otherwise H-covered Si0.5Ge0.5(001)-2×1, strained to the lattice of Si (−2.0%), reaction SiH2Cl2(g) → SiH2Cl* + Cl* (dissociative adsorption) at the two atoms of one dimer (bare Si and bare Si), 2.36 nm² cell; ωB97M-V//r2SCAN+rVV10 (remark: r2SCAN+rVV10 missed its lab check on barriers; one random arrangement of the alloy); Ea (relative to the adsorbed state) 0.13 eV; transition state energy with respect to the isolated reactants -0.40 eV; reverse barrier height Eb,rev 2.09 eV; energetic span δE, max(Ej − Ei) with state j after state i 0.13 eV
Si(100)-(2×1):H with one H per dimer atom, reaction PH3 → PH2* + H* (opening one of the surface's Si-Si bonds), 1.18 nm² of surface per supercell; rev-vdW-DF2//r2SCAN+rVV10 (remark: r2SCAN+rVV10 missed its lab check on barriers); activation energy Ea referenced to the adsorbed state 1.45 eV; TS energy relative to separated reactants 1.24 eV
beta-Si3N4 (0001) with 6.0 OH and 6.0 NH groups per nm², reaction O-H* + HfCp(OMe)3 → O-Hf(OMe)3* + CpH (HfCp(OMe)3 = (cyclopentadienyl)trimethoxohafnium), 1.50 nm² of surface per supercell; optB88-vdW//r2SCAN+rVV10 (remark: r2SCAN+rVV10 missed its lab check on barriers; a higher saddle may lie on the way; the slab has a lower form); activation energy Ea referenced to the adsorbed state 0.99 eV; TS energy relative to separated reactants -0.35 eV
α-cristobalite SiO2(101) with 4.9 single silanols per nm², reaction O-H* + AlCl3 → O-AlCl2* + HCl (first ligand exchange), 1.63 nm² cell; ωB97M-V//r2SCAN+rVV10 with a CCSD(T) cluster correction (remark: r2SCAN+rVV10 missed its lab check on barriers; a lower path may exist); Ea (relative to the adsorbed state) 0.63 eV; transition state energy with respect to the isolated reactants -1.04 eV; reverse barrier from the adsorbed products 0.64 eV; overall energy barrier including desorption (largest rise from any state to a later one) 0.70 eV